First-principles data

Within N12-SX, Ca2MgNSb (space group P4/mmm) is found to have a computed bandgap of 0.00 eV. MgMn2Au2Sn (space group Imm2) was studied in DFT (r2SCAN) (remark: not the ground state), where its volume equals 19.1 Å^3/atom. Sr3CuAg2As3 (space group R32) was studied in TM, where its density of states within about 0.2 eV of the Fermi energy equals 0.205 states/eV per atom. Within M05-2X, Zn6S3SeTe2 (space group P3m1) is found to have a computed minimum vertical band gap of 3.616 eV. Within DFT-LDA, V2CrS6 (space group P-31m) (remark: doubtful: it includes the strain energy of another functional's geometry) is found to have a formation energy per atom of -0.99 eV/atom. RhInO4 (space group P21/c) was studied in DFT (r2SCAN), where its length of lattice vector a equals 5.659 Å, its unit-cell parameter b equals 4.723 Å, its unit cell dimension c equals 5.499 Å, its D_calc equals 6.725 g cm⁻³, its ⟨d_NN⟩ equals 1.961 Å and its lattice parameter β (conventional cell) equals 108.8 deg. Mg5S3Te2 (space group I-4m2) was studied in MACE-MPA-0 (machine-learned potential) (remark: without LO-TO splitting), where its ω_max(Γ) equals 349 cm-1. SnCaF4 (space group P4/mmm) was studied in DFT (r2SCAN), where its formation energy per atom equals -3.27 eV/atom. RbBiSTe (space group R3m) was studied in DFT (r2SCAN) (remark: doubtful), where its direction-averaged hole mass m_h (harmonic mean) equals 0.922 m_0. Cd2Ga2S5 (space group P-3m1) was studied in PET-OMAD-S+D3(BJ) (machine-learned potential) (remark: without LO-TO splitting), where its ω_max(Γ) equals 438 cm-1. Within DFT (PBEsol), Ba3Sc4O9 (space group R-3m) (lattice parameters set to Ba3Lu4O9 values) is found to have a min. optical phonon freq. at Γ (imag. as negative) of -49.98 cm-1, an average electronic part of the relative permittivity of 4.668, a directionally averaged long-wavelength refractive index of 2.161 and a refractive index difference n_e − n_o of 0.069. Within DFT (r2SCAN), L12 CrNi3 (space group Pm-3m) (remark: without LO-TO splitting) is found to have an ω_max(Γ) of 291 cm-1. YGa6AlN8 (space group P-42m) was studied in DFT (r2SCAN), where its length of lattice vector a equals 4.578 Å, its unit cell dimension c equals 9.150 Å, its D_calc equals 5.597 g cm⁻³ and its ⟨d_NN⟩ equals 1.956 Å. Within PET-OMAD-S (machine-learned potential), GaAl3PN3 (space group Pm) is found to have a θ_D from the mean sound velocity of 645.4 K. Ti2S3Te (space group Pmn2_1) was studied in DFT-LDA, where its density of states within about 0.4 eV of the Fermi energy equals 0.430 states/eV per atom. MgSe (space group R3m) (uniaxial ε_[1-100] = +1.6%, ε_⊥ = 0) was studied in PET-MAD-S 1.6+D3(BJ) (machine-learned potential), where its min. optical phonon freq. at Γ (imag. as negative) equals 52.23 cm-1. PbGe3 (space group I-42d) was studied in hybrid DFT (HSE06) (remark: without LO-TO splitting), where its ω_max(Γ) equals 273 cm-1. Within DFT (r2SCAN), Cu2Co2PtNi (space group P4/mmm) (+1% biaxial strain in the (001) plane) is found to have a length of lattice vector a of 2.626 Å, a unit cell dimension c of 10.43 Å, a D_calc of 11.52 g cm⁻³, a ⟨d_NN⟩ of 2.510 Å, a shortest Co nearest-neighbour distance of 2.526 Å and a longest center-to-vertex distance in the Co coordination polyhedron of 2.647 Å. Within DFT (r2SCAN), GaAl3BAs5 (space group R3m) (biaxially strained by -0.75% in the (0001) plane) is found to have a min. optical phonon freq. at Γ (imag. as negative) of 50.38 cm-1. Within DFT (PBEsol), VSi (space group P213) (remark: without LO-TO splitting) is found to have an ω_max(Γ) of 474 cm-1. HfSn2O6 (space group P-31m) was studied in hybrid DFT (HSE06), where its min. optical phonon freq. at Γ (imag. as negative) equals 107.8 cm-1. InGaN2 (space group P-4m2) was studied in RPA@r²SCAN, where its mixing energy relative to GaN and InN in the F-43m structure equals 46.60 meV per atom. Within SevenNet-0+D3(BJ) (machine-learned potential), CuSCO3F3 (space group R-3) is found to have a volume of 12.1 Å^3/atom. Sr2Zn4GaSnGe2 (space group Amm2) was studied in DFT (r2SCAN) (remark: without LO-TO splitting), where its ω_max(Γ) equals 237 cm-1.